Calculated properties

When the (110) face of A15 Mo3Al (terminated by a half-occupied layer of Al over Mo) is calculated with r²SCAN, the tensile surface stress τ averaged over in-plane directions is 3.4 N/m. When the (001) face of YCoSn (Pnma, no. 62) (terminated by Y over Sn) is calculated with r²SCAN, the tensile surface stress τ averaged over in-plane directions is 0.4 N/m. We ran r²SCAN on the (001) face of BaIn4 (I4/mmm, no. 139) (terminated by a half-occupied layer of Ba over In) and found that its tensile surface stress τ averaged over in-plane directions is 0.7 N/m. We ran r²SCAN on the (111) surface of Mg6Se5S (C2/m) (ending in Mg2Se2 over Mg2SeS) and found that its tensile surface stress τ averaged over in-plane directions is 0.7 N/m. We ran r²SCAN on the (011) face of MnP-type RhGe (terminated by Ge over Rh) and found that its tensile surface stress τ averaged over in-plane directions is -0.2 N/m. When the (21-30) surface of 2H-AgInO2 (P63/mmc) (ending in AgO2 over 2 In) is calculated with r²SCAN, the tensile surface stress τ averaged over in-plane directions is 0.5 N/m. We ran r²SCAN on the (001) face of La4Co2Sn5 (C2/m, no. 12) (terminated by Sn over 2 La) and found that its tensile surface stress τ averaged over in-plane directions is 0.3 N/m. When the (010) face of NaSr2OsO6 (P21/c, no. 14) (terminated by O over O) is calculated with r²SCAN, the tensile surface stress τ averaged over in-plane directions is -0.8 N/m. We ran r2SCAN+rVV10 on the (001) face of AgHg2GaSe4 (I-42m, no. 121) (terminated by a half-occupied layer of Hg over 2 Se) and found that its tensile surface stress τ averaged over in-plane directions is 0.4 N/m. We ran r²SCAN on the (100) surface of ScNiP (Pnma) (ending in Sc over Ni) and found that its tensile surface stress τ averaged over in-plane directions is 0.4 N/m. When the (001) surface of C6H12N2NiO6 (P21) (ending in H over OH2 (out of CONH3), C (out of CH), COH, H (out of CH), CNH (out of CONH3) and O) is calculated with r2SCAN+U+rVV10, the tensile surface stress τ averaged over in-plane directions is 0.1 N/m. When the (010) surface of Ba5Mo2O10 (Cc) (ending in half a plane of Ba4O2 over O) is calculated with r2SCAN+U, the tensile surface stress τ averaged over in-plane directions is 0.3 N/m.